First-principles data

PBE+D3(BJ) gives zirconium platinum sulfide (ZrPtS4) (P2/m, monoclinic) (uniaxial [001] strain of +3%) (remark: without LO-TO splitting) a highest Γ-point phonon frequency of 334 1/cm. GGA-PBE predicts that GaAl2BN4 (Pm) has a computed E_g (direct) of 3.699 eV.